formula & space group & system & theory & remark & result \\
\hline
tetragonal HfTa$_4$Nb$_5$ & No. 123 & (101) surface, 6.4 Å film & rev-vdW-DF2 & - & density of states within about 0.2 eV of the Fermi level 1.221 states/eV per atom \\
tetragonal TiAuAl & No. 107 & - & OFR2 & - & density of states within about 0.2 eV of the Fermi level 0.526 states/eV per atom; mean Fermi velocity 4.148 10⁵ m/s \\
ScGeSe3 & Cmc21 & sheet, 1 layer & LDA (VWN) & - & density of states within about 0.2 eV of the Fermi level 0.278 states/eV per atom \\
monoclinic NbW$_3$S$_8$ & No. 6 & freestanding sheet, 1 layer & rev-vdW-DF2 & - & density of states within about 0.2 eV of the Fermi level 0.280 states/eV per atom \\
hexagonal Y$_2$FeCo$_3$ & No. 194 & (10$\bar{1}$0) surface, 8.8 Å film & HSE & doubtful: the cells may be in different spin or electronic states, so their differences needn't come from the stated change & density of states within about 0.2 eV of the Fermi level 0.372 states/eV per atom; spin polarisation near the Fermi level 15.68 %; largest spin moment on one atom 3.046 μB \\
Co$_3$Zn$_2$Ge$_2$ & - & thin film exposing the (0001) face, about 13 Å thick (on the ordered crystal's own axes), with Hg for the outermost Zn & GGA-PBEsol & - & density of states within about 0.2 eV of the Fermi level 0.706 states/eV per atom \\
La3N2S & P-3m1 & (11-20) surface, 3.8 Å film & optB88-vdW & - & density of states within about 0.2 eV of the Fermi level 0.650 states/eV per atom \\
tetragonal Pd$_7$GaAs$_2$ & No. 139 & - & WC & - & density of states within about 0.2 eV of the Fermi level 0.371 states/eV per atom \\